Calculated properties

Calculations on Si substituting for Al (Si(Al)) (14-fold site) in NpFe4Al8 (space group I4/mmm) (with 6.25% silicon) with HSE06 yield a density of states within about 0.4 eV of the Fermi level of 0.350 states/eV per atom, a spin polarisation near the Fermi level of -24.52 %, a net spin moment of the cell of 26.75 μB and a largest spin moment on one atom of 3.541 μB. Calculations on Ru substituting for Ca in rock-salt CaO (space group Fm-3m) (1 in 16) with HSE06 yield a lattice constant a of 4.755 Å, a mean distance from the doped site to its 6 nearest neighbours of 2.299 Å and a change in volume per atom of -2.684 %. With LDA, we obtain for the (11-20) surface plane of Pb2CdSTe2 (space group P-3m1) (6.5 Å thick layer) (remark: doubtful: it includes the strain energy of another functional's geometry) a surface energy of 0.48 J/m2. Calculations on Ga substituting for Sn (4-fold site) in Ca2Rh4Sn3Sb (space group C222) (1 in 9) with HSE06 yield a substitution energy of -0.31 eV. Calculations on Sc substituting for Y (Sc(Y)) (16-fold site) in Y3Cu7Zn2 (space group C2/m) (sublattice concentration 1/9) with PBEsol yield a substitution energy of -0.09 eV. With PBEsol, we obtain for P substituting for N (P(N)) (site 2 of 2) in Sc5MoN6 (space group C2/m) (sublattice concentration 1/18) a density of states within about 0.4 eV of the Fermi level of 0.357 states/eV per atom. With PBEsol, we obtain for the (110) surface plane of MnFe5Ni4 (space group P4mm) (6.9 Å thick layer) a density of states within about 0.2 eV of the Fermi level of 1.111 states/eV per atom, a spin polarisation near the Fermi level of -44.21 % and a largest spin moment on one atom of 3.866 μB. With SCAN, we obtain for pyrite cobalt disulfide a net magnetic moment of 0.33 μB/atom. Experiment gives it a saturation moment per atom of 0.28 μB (bulk, printed per Co atom). With LDA, we obtain for the (10-11) surface plane of Fe4Ni (space group R-3m) (8.4 Å thick layer) a net magnetic moment of 2.29 μB/atom. With r2SCAN+SOC, we obtain for the (11-20) surface of NbW2AlN4 (space group P3m1) (6.0 Å film) (remark: doubtful: it includes the strain energy of another functional's geometry) a surface energy of 1.43 J/m2. Calculations on Cs substituting for K (Cs(K)) in KAcCl4 (space group P4/mmm) (sublattice concentration 1/4) with PBEsol yield a computed widest gap near the Fermi level of 4.446 eV and a computed gap between filled and empty levels of 4.446 eV. With TM, we obtain for neutral interstitial H (H(i)) in In4NAs2Sb (space group R3m) (32-atom host supercell, chemical potentials taken from the elemental phases) (remark: doubtful: it includes the strain energy of another functional's geometry) a formation energy of -1.39 eV. With vdW-DF3-opt2, we obtain for the (010) surface plane of YBiO4 (space group C2/c) (5.5 Å thick layer) (remark: doubtful: it includes the strain energy of another functional's geometry) a surface energy of 1.42 J/m2. Calculations on neutral interstitial H (H(i)) in In3Al2NP4 (space group Cm) (30-atom host supercell, chemical potentials taken from the elemental phases) with BLYP+D3 (remark: doubtful: it includes the strain energy of another functional's geometry) yield a formation energy of 0.66 eV. With HSE06, we obtain for the (100) surface of LaIr2Al2 (space group P4/nmm) (10.7 Å film) a work function of 3.86 eV. With r2SCAN, we obtain for the (11-20) surface plane of ordered AlP0.25As0.25Sb0.5 (space group P3m1) (8.3 Å thick layer) a computed smallest direct gap of 1.550 eV. Calculations on FeRu4Co4Ni (space group P4/m) with PBEsol+SOC (remark: doubtful: the cell and its end members may not have kept one structure) yield an energy of mixing from Fe5Co4Ni and Ru5Co4Ni in the P4/m structure of 88.85 meV/atom. Calculations on a neutral P vacancy (site 2 of 3) in In2PSb (space group Pm) (24-atom cell) with r2SCAN yield a mean outward shift of the defect site's first shell of neighbours of -0.166 Å and a largest shift of a host atom of 0.898 Å. Calculations on the (010) surface plane of BaCuBiSe3 (space group P21/m) (4.2 Å thick layer) with HSE06 yield a mean distance to the nearest neighbour of 2.594 Å, a distance between the film's outermost nuclei of 2.418 Å and a shortest distance between two atoms of 2.392 Å. Calculations on the (010) surface plane of ordered K0.5Na0.5TlO (space group Cm) (7.1 Å thick layer) with HSE06 yield an ionization energy of 4.17 eV. With r2SCAN, we obtain for CaLa2CrO6 (space group R-3) (remark: doubtful: the cells may differ in a second way, such as a distortion that only some of them made, so their differences needn't come from the stated change) a density of states within about 0.4 eV of the Fermi level of 0.343 states/eV per atom. Calculations on Ga substituting for Pd (Ga(Pd)) in δ-Pd2Al3 (sublattice concentration 1/12) with r2SCAN+SOC yield a density of states within about 0.4 eV of the Fermi level of 0.205 states/eV per atom. Calculations on Ti substituting for Bi in Cu2BiInSe4 (space group I-42m) (1 in 4) with r2SCAN+D3(BJ) yield a net spin moment of the cell of 1 μB and a largest spin moment on one atom of 0.881 μB. With r2SCAN+SOC, we obtain for Te substituting for S (Te(S)) (next to 2 Sn and 1 Ta) in TaSn3S4Se4 (space group P2/m) (sublattice concentration 1/8) (remark: doubtful: it includes the strain energy of another functional's geometry) a substitution energy of 0.87 eV.